hydroxylated (101) face of α-cristobalite SiO2 with 4.9 OH nm⁻² present as single silanols, band of the O-H stretch of hydrogen-bonded OH bonded to Si (one mode per cell) at the reacting site before the step O-MoCl3(OH)* + H2O → O-MoCl2(OH)2* + HCl (earlier: MoCl5 binds at O-H and loses Cl as HCl, then H2O replaces the grafted group's Cl with OH, releasing HCl), 1.6 nm² supercell by r²SCAN+rVV10 (remark: such values missed their lab check in r2SCAN+rVV10; rough for a hydrogen-bonded group) -> Morse-estimated fundamental ν_01 3438 cm-1
HfC [Fm-3m], vacancy-mediated migration of Al, substituting for Hf, as a complex with a vacant Hf site by HSE06 on r²SCAN geometries (remark: not checked against measurements; a lower path may be missing; a hybrid on so coarse a k-mesh is unreliable in a metal; activation energies built on it missed their lab check) -> E_m (3D) 5.23 eV
slab model of the tetragonal Hf0.5Zr0.5O2 (110) surface (P42/nmc, free-standing, 6 cation layers), orientation given in the axes of a 3.6 × 3.6 × 5.2 Å cell, Hf planes alternating with Zr planes, 1 H2O per surface, in-plane cell area 26 Å² by r²SCAN on r²SCAN+rVV10 geometries (remark: the same calculation in r2SCAN+rVV10 missed its lab check; the bare film is only metastable; it may have no barrier to the lower form; only metastable) -> E_ads per H2O on the clean slab (negative if exothermic) -1.908 eV
NH2NH adsorbed on PF3-precovered Ir(111) with 2.9 PF3 per nm², 1.03 nm² surface supercell by rev-vdW-DF2 (remark: this method missed its lab check on clean surfaces) -> formation energy with NH3(g) and H2(g) as reference states 0.37 eV, ΔE_ads relative to the clean surface (positive = weaker adsorption) 0.02 eV
a-InGaZnO (In:Ga:Zn = 1:4:1), O atom (neighbours Ga at 1.91 Å (which has 5 O), In at 2.13 Å (5 O), In at 2.16 Å (6 O)), melt-quench model no. 4, without defects, 1 eV smearing, energy calibration from the experimental ZnO peak position by r²SCAN with half a core hole (remark: such values missed their lab check; a learned potential made the glass) -> O K-edge XANES onset energy at σ = 0.25 Mb 531.25 eV, center of mass of the O K-edge XAS spectrum between 528 and 548 eV 538.87 eV, E_peak (O K-edge XAS, peak 1 of 3) 533.0 eV, energy position of oxygen K-edge XANES peak 2 of 3 540.8 eV, photon energy at the 3rd of 3 O K-edge absorption maxima 543.2 eV
interstitial O at the (11-21)[1-100] symmetric tilt grain boundary in hcp Ti, one O atom per 0.25 nm² of boundary, pulled along its normal at 0 K with the lateral lattice held, 36-site bicrystal 5.1 Å across at its narrowest with boundaries 13 Å apart, strain counted from the clean bicrystal's length, tension positive by RPBE (remark: a lower structure of the boundary may exist; the cell's two boundaries interact; the boundary hardly binds this guest, so it's unlikely to reach this coverage; not fully relaxed; a rearranged structure's, as it has already given way in part) -> tensile stress at 30.75% strain 9.9 GPa, tensile stress at 31.5% strain 9.8 GPa, tensile stress at 33% strain 10.6 GPa
the reaction Si2H6* → SiH3SiH2* + H* on Ni/Si-terminated NiSi(111) precovered with 2.6 PF3 per nm², 1.16 nm² cell by optB88-vdW//rev-vdW-DF2 (remark: not checked against measurements) -> reaction energy relative to isolated adsorbed species, without coadsorbate interactions -1.22 eV
defect-free freestanding graphene with one Cl atom on it by HSE06-D3(BJ) on r²SCAN+rVV10 geometries (remark: r2SCAN+rVV10 missed the one such barrier measured; bonds of the sheet break open; the atom probably desorbs more easily than it passes; partly strain, at r2SCAN+rVV10's lattice constant) -> barrier height for translocation through the sheet starting from where it lands 14.04 eV
short-circuited IrAl(110)/ZrO2(001)/IrAl(110) capacitor with a ferroelectric Pca2_1 film, 8 cation planes thick, CsCl-type IrAl strained to fit the film, abrupt single-domain model, polarization counted from cubic fluorite, polarized from bottom to top, with one O moved from the film's outermost layer into the electrode at the top interface, one per 80 Å², neutral cell, planes counted from the interface that the polarization points away from by r²SCAN+rVV10 (remark: not checked against measurements) -> band shift due to the defect at cation plane 1, relative to E_F -0.03 eV, band shift due to the defect at cation plane 2, relative to E_F -0.07 eV, band shift due to the defect at cation plane 3, relative to E_F -0.10 eV, band shift due to the defect at cation plane 4, relative to E_F -0.14 eV, band shift due to the defect at cation plane 5, relative to E_F -0.19 eV, band shift due to the defect at cation plane 6, relative to E_F -0.23 eV
bare (110) surface of RuAl, ordered monolayer of the thiol C11H22S (R-SH → RS* + ½ H2, R = undec-10-enyl), 3.19 molecules per square nanometre, with 2 in the computational cell by rev-vdW-DF2 (remark: this kind of calculation missed its lab check; r2SCAN+rVV10's magnetism here may be an artefact; such changes were mostly too negative) -> work function change upon coating -0.93 eV
the gas-phase dissociation Sb(SiMe3)Cl2⁻ → SbCl2 + SiMe3⁻ by ωB97M-V//ωB97X-D3(BJ) (remark: not checked against measurements) -> energy of dissociation at 0 K 3.46 eV
HfO2(-111) (monoclinic, hydroxylated, 2.3 terminal OH nm⁻² + 2.3 bridging OH nm⁻²), S atom (in COS; bonded to C, and to Hf of the surface) of reacted COS (turned into CHO2S (with OH from the slab, on Hf)), surface coverage 0.76 nm⁻² by HSE06 ΔSCF on r²SCAN+rVV10 geometries (remark: not checked against measurements; other products may be lower) -> S 2p3/2 BE shift (reference: S attached to C in COS vapor) -3.23 eV
clean (110) surface of InP, I atom (bonded to In of the surface) of reacted SiH2I2 (split into H2ISi (on In and P) and I (on In)), surface coverage 0.68 nm⁻² by r²SCAN ΔSCF on r²SCAN+rVV10 geometries (remark: not checked against measurements; other products may be lower) -> I 3d5/2 BE shift (reference: I attached to Si in SiH2I2 vapor) -2.85 eV, I 3d5/2 CLS in the initial-state approximation, relative to I bonded to Si in isolated SiH2I2 molecules -0.96 eV, final-state relaxation contribution to the I 3d5/2 chemical shift from iodine bonded to silicon in the free SiH2I2 molecule -1.89 eV
gas-phase reaction Al(CH3CH(CH3)O)(CH3)I + HI → Al(CH3CH(CH3)O)I2 + CH4 by PBE0-D3(BJ)//ωB97X-D3(BJ) -> ΔH_r(T = 298 K) -133.4 kJ mol⁻¹
perovskite KTaO3, (110) film at +2% biaxial strain, space group Cmm2 by r²SCAN+rVV10 (remark: not checked against measurements) -> average K bond length 2.837 Å, minimum K bond distance d_min 2.779 Å, effective coordination number (ECN) of potassium 11.9, largest deviation of K from its ideal lattice site 0.06 Å, average Ta bond length 1.997 Å, minimum Ta bond distance d_min 1.917 Å
bare (111)-oriented rhodium surface, ordered monolayer of the amine C4H11N (R-NH2 → RNH2*, R = butyl), 4.02 molecules per square nanometre, with 1 in the computational cell by r²SCAN+rVV10 on rev-vdW-DF2 geometries (remark: this kind of calculation missed its lab check; such changes were mostly too negative) -> work function change upon coating -2.89 eV